First-principles data

PET-OMAD-S (machine-learned potential) predicts that Hf₂MoN₃ (P-3m1) has an elastic constant C44 of 185.8 GPa, a ν_H of 0.350, a speed of sound (longitudinal, polycrystalline) of 5.591 km s⁻¹, a transverse acoustic velocity v_T in polycrystalline form of 2.685 km s⁻¹ and a θ_D from elastic constants of 405.3 K.
PET-OMat-S (machine-learned potential) gives Hf₂RuNb₂N₅ (R3m) an elastic constant C44 of 136.1 GPa, a ν_H of 0.311, a speed of sound (longitudinal, polycrystalline) of 6.154 km s⁻¹, a transverse acoustic velocity v_T in polycrystalline form of 3.221 km s⁻¹ and a θ_D from elastic constants of 481.7 K.
rigid-ion Morse (force field) gives CaSrZr₂O₆ (P4/mmm) an elastic constant C44 of 65.51 GPa, a ν_H of 0.272, a speed of sound (longitudinal, polycrystalline) of 8.147 km s⁻¹, a transverse acoustic velocity v_T in polycrystalline form of 4.558 km s⁻¹ and a θ_D from elastic constants of 623.7 K.
PET-OMat-S (machine-learned potential) predicts that Fe₂Pt₃Co₃ (P4mm) has an elastic constant C44 of 120.9 GPa, a ν_H of 0.254, a speed of sound (longitudinal, polycrystalline) of 4.366 km s⁻¹, a transverse acoustic velocity v_T in polycrystalline form of 2.506 km s⁻¹ and a θ_D from elastic constants of 352.3 K.